Simulation summary

Calculations on rock salt ScN (under uniaxial strain of -2.4% in the [110] direction) with PET-MAD-S 1.6 (machine-learned potential) yield a lowest zone-center optical phonon frequency (negative if imaginary) of 350.1 cm-1.

With EAM (force field), we obtain for PtAg3 (Pnnm) a lowest zone-center optical phonon frequency (negative if imaginary) of 44.11 cm-1.

Calculations on RbO3I (R3m) with PBE yield a lowest zone-center optical phonon frequency (negative if imaginary) of 66.67 cm-1, a ⟨ε∞⟩ of 3.375, a directionally averaged long-wavelength refractive index of 1.837 and a birefringence Δn (ne − no) of -0.135.

With r2SCAN, we obtain for MoTiC2 (P-6m2) a lowest zone-center optical phonon frequency (negative if imaginary) of 285.6 cm-1.

Calculations on MoOS (F-43m) with PBEsol yield a lowest zone-center optical phonon frequency (negative if imaginary) of 251.8 cm-1.

With PET-OMat-S (machine-learned potential), we obtain for HfVO4 (I41md) a lowest zone-center optical phonon frequency (negative if imaginary) of 92.64 cm-1.

Calculations on 1T-HfSe2 (P-3m1) (+1% biaxial strain in the (0001) plane) with r²SCAN+rVV10 yield a lowest zone-center optical phonon frequency (negative if imaginary) of 104.2 cm-1.

Calculations on Co2PdSi6 (I4/mmm) with PBE yield a lowest zone-center optical phonon frequency (negative if imaginary) of 117.5 cm-1.

With PBEsol, we obtain for ZrGeSi2O8 (Cmm2) a lowest zone-center optical phonon frequency (negative if imaginary) of -69.84 cm-1.

With PBE, we obtain for zinc blende GaN (under uniaxial strain of +0.75% in the [111] direction) a lowest zone-center optical phonon frequency (negative if imaginary) of 505.1 cm-1, a ⟨ε∞⟩ of 6.178 and a directionally averaged long-wavelength refractive index of 2.486. Experimentally, unstrained GaN (zinc blende, F-43m) has an electronic permittivity of 5.35 (single crystal, 300 K). Experimentally, unstrained GaN (zincblende, F-43m) has a refractive index of 2.5 (at 413 nm).

Calculations on PdAl2 (Fm-3m) with EAM (force field) yield a lowest zone-center optical phonon frequency (negative if imaginary) of 206.1 cm-1.

With MACE-MPA-0 (machine-learned potential), we obtain for ZrTi3Si4 (Pmm2) a lowest zone-center optical phonon frequency (negative if imaginary) of 86.29 cm-1.

With PET-MAD-S 1.6 (machine-learned potential), we obtain for Ga3NPAs (P3m1) a lowest zone-center optical phonon frequency (negative if imaginary) of 67.51 cm-1.

With PET-OMat-S (machine-learned potential), we obtain for PtNiSi (F-43m) (at 15 GPa) a lowest zone-center optical phonon frequency (negative if imaginary) of 218.9 cm-1.

Calculations on Ta2MoIn (Fm-3m) with PET-OMat-S (machine-learned potential) yield a lowest zone-center optical phonon frequency (negative if imaginary) of 85.19 cm-1.

With MACE-MPA-0+D3(BJ) (machine-learned potential), we obtain for MgZnCl4 (C2/m) a lowest zone-center optical phonon frequency (negative if imaginary) of 89.59 cm-1.

Calculations on Sn2SeTe (R-3m) (6 GPa) with PET-OMat-S (machine-learned potential) yield a lowest zone-center optical phonon frequency (negative if imaginary) of 72.46 cm-1.

With SevenNet-l3i5 (machine-learned potential), we obtain for NbSi7C8 (P3m1) a lowest zone-center optical phonon frequency (negative if imaginary) of 64.06 cm-1.

Calculations on MgCdZnO3 (P3m1) (under uniaxial strain of +3% in the [0001] direction) with PBE yield a lowest zone-center optical phonon frequency (negative if imaginary) of 62.10 cm-1.

Calculations on Li3P (P6/mmm) with PBE (remark: doubtful) yield a lowest zone-center optical phonon frequency (negative if imaginary) of 91.17 cm-1.

With PET-MAD-S 1.6 (machine-learned potential), we obtain for GaAlSb2 (P3m1) a lowest zone-center optical phonon frequency (negative if imaginary) of 49.16 cm-1.

With PBE+D3(BJ), we obtain for PtPb2 (I4/mmm) a lowest zone-center optical phonon frequency (negative if imaginary) of 50.39 cm-1.

Calculations on CaSrHf2O6 (Amm2) with SevenNet-l3i5 (machine-learned potential) yield a lowest zone-center optical phonon frequency (negative if imaginary) of -82.39 cm-1.

Calculations on delafossite CuScO2 (R-3m) with PET-OMat-S (machine-learned potential) yield a lowest zone-center optical phonon frequency (negative if imaginary) of 130.6 cm-1.